- ordered MgBr0.5Cl1.5 (#12): PBE+D3(BJ) calculated electronic band gap 5.2 eV
- AgNO3 (#161), +1% [0001] uniaxial strain: PBEsol calculated minimum direct energy gap 1.642 eV
- AlGaInSb3 (#44), +1% [001] uniaxial strain, lateral dimensions fixed: PBE calculated electronic band gap 0.2 eV
- wurtzite AlN (#186): PBE calculated minimum direct energy gap 4.056 eV; vs experiment: band gap 6.2 eV (wurtzite, 300 K, direct)